DFT results

Q: What does r²SCAN give for Nb6MoIr in Amm2?
A: The field gradient Vzz (Mo) is -5.05 ×10²¹ V/m², the field gradient's asymmetry (Mo) is 0.10, the quadrupole coupling size (Mo) is 2.69 MHz and the highest NQR line (Mo) is 0.804 MHz.

Task: estimate the r²SCAN result for Y6Ge2PSe3 in C2/m, monoclinic.
Answer: elastic constant (C44) 73.5 GPa, elastic constant (C55) 46.3 GPa, elastic constant (C66) 42.9 GPa, elastic constant (C15) 14.6 GPa, elastic constant (C25) -6.8 GPa and elastic constant (C35) -5.1 GPa

Task: estimate the r²SCAN result for Hf4Zn2In5 in P2/m, monoclinic.
Answer: unscreened plasma energy of free electrons 2.49 eV, least unscreened plasma energy over polarisations 1.81 eV, lowest plasmon 14.02 eV, sunlight absorbed by an opaque piece 45 %, daylight through a 10 nm film 19 % and width of hyperbolic range 0.00 eV

Task: estimate the r²SCAN+rVV10 result for C8H10Cu2I3NO2 in P-1, triclinic.
Answer: energy above hull 177 meV/atom, cohesive energy 4.40 eV/atom, density 3.14 g/cm³ and formation energy with spin-orbit coupling -0.236 eV/atom